Crystal & Symmetry & Method & Density of states within about 0.4 eV of the Fermi level [states/eV per atom] \\
\hline
ordered SnMoS$_{0.5}$Se$_{3.5}$ & P3m1, trigonal & LDA & 0.483 \\